Q: What does PBE+D3(BJ) give for the (11-20) surface of Ga2CO (P3m1) (8.3 Å film) (remark: doubtful)?
A: The work function φ is 4.91 eV.

Task: estimate the GGA-PBEsol result for the (001) surface of Co2Cu (P2/m) (18.2 Å film).
Answer: work function φ 5.02 eV

Q: What does GGA-PBEsol give for the (11-20) 2H-LiNbS2 surface (film 5.0 angstroms in thickness)?
A: The work function φ is 4.35 eV.

Task: estimate the GGA-PBEsol result for the (101) L10 NiFe surface (film 10.1 angstroms in thickness).
Answer: work function φ 5.09 eV

Task: estimate the r²SCAN result for the (111) Cu3Au-type VPt3 surface (film 11.3 angstroms in thickness).
Answer: work function φ 5.14 eV

Q: What does GGA-PBE give for the (010) CaLa5 surface (C2/m) (film 5.6 angstroms in thickness)?
A: The work function φ is 2.82 eV.

Q: What does r2SCAN+SOC give for a (110) slab of PdAu (~10 Å thick ({100} of the parent cubic lattice), outermost Au replaced by Ag)?
A: The work function φ is 4.75 eV.

Task: estimate the r²SCAN result for a nanosheet of GeGaSbTe4 (R3m) (number of layers: 1) (remark: doubtful).
Answer: work function φ 5.01 eV

Q: What does GGA-PBEsol give for the (110) WCoCuAl surface (P4mm) (film 3.9 angstroms in thickness)?
A: The work function φ is 4.47 eV.

Task: estimate the PBE+D3(BJ) result for a nanosheet of HfSeTe (P3m1) (4-layer) (remark: doubtful).
Answer: work function φ 4.75 eV

Task: estimate the GGA-PBE result for the (10-10) surface of Hf3CN2 (P-3m1) (11.2 Å film).
Answer: work function φ 3.76 eV

Q: What does LDA give for a (111) slab of scandium (roughly 8 angstroms thick)?
A: The work function φ is 3.63 eV.

Q: What does GGA-PBEsol give for a (001) slab of Co2GaAs (about 9 Å thick, orientation given in the ordered crystal's axes, with nickel in place of the outermost cobalt)?
A: The work function φ is 4.67 eV.

Q: What does revPBE give for a (100) slab of iron carbide (around 8 angstroms thick, outermost iron swapped out for osmium)?
A: The work function φ is 4.73 eV.

Q: What does r²SCAN give for a sheet of 4Hb-TaSe2 (P63/mmc) (3 layers)?
A: The work function φ is 4.81 eV.

Task: estimate the GGA-PBEsol result for the (0001) MoRu3 surface (P6_3/mmc) (film 8.6 angstroms in thickness).
Answer: work function φ 4.80 eV

Task: estimate the GGA-PBEsol result for the (0001) surface of Nb3S4 (P63/m) (5.0 Å film).
Answer: work function φ 4.33 eV

Task: estimate the GGA-PBE result for the (10-10) surface of Fe2Ni (P-3m1) (10.5 Å film).
Answer: work function φ 4.22 eV

Q: What does GGA-PBE give for the (100) MgHg2 surface (I4/mmm) (film 9.8 angstroms in thickness)?
A: The work function φ is 3.95 eV.

Task: estimate the GGA-PBE result for the (10-10) surface of K5AuSb2 (R-3m) (6.9 Å film).
Answer: work function φ 2.47 eV

Q: What does RPBE give for the (001) pyrite-type platinum dibismuthide surface (film 6.7 angstroms in thickness)?
A: The work function φ is 3.94 eV.

Q: What does GGA-PBE give for a (010) film of HfNi (about 15 Å thick)?
A: The work function φ is 3.94 eV.

Task: estimate the GGA-PBEsol result for the (10-10) ScHfSi surface (P6_3/mmc) (film 8.1 angstroms in thickness).
Answer: work function φ 3.30 eV

Task: estimate the GGA-PBEsol result for the (100) BaAgNiP2 surface (I-4m2) (film 8.2 angstroms in thickness).
Answer: work function φ 3.89 eV

Q: What does GGA-PBEsol give for the (001) Ni3Sn4 surface (C2/m) (film 5.0 angstroms in thickness)?
A: The work function φ is 4.42 eV.

Q: What does LDA give for the (110) TiGeSi surface (Fdd2) (film 10.6 angstroms in thickness)?
A: The work function φ is 4.49 eV.

Q: What does GGA-PBE give for the (11-20) InAu2Bi surface (P-6m2) (film 6.6 angstroms in thickness)?
A: The work function φ is 4.31 eV.

Task: estimate the GGA-PBEsol result for the (110) Li2ScAg2 surface (C2/m) (film 10.4 angstroms in thickness).
Answer: work function φ 2.78 eV

Q: What does vdW-DF-cx give for the (110) surface of Hf5CN4 (I4/m) (15.3 Å film)?
A: The work function φ is 2.31 eV.

Task: estimate the GGA-PBEsol result for the (11-20) ordered SnS0.5Se0.5 surface (R-3m) (film 6.2 angstroms in thickness).
Answer: work function φ 4.17 eV

Task: estimate the LDA result for the (110) CoAl3 surface (P4/mmm) (film 5.8 angstroms in thickness).
Answer: work function φ 4.63 eV

Q: What does GGA-PBEsol give for the (100) beta-tin-type indium antimonide surface (I-4m2) (film 14.5 angstroms in thickness)?
A: The work function φ is 4.34 eV.
In the lab, InSb (F-43m) shows a work function of 4.77 eV (300 K, photoelectric emission).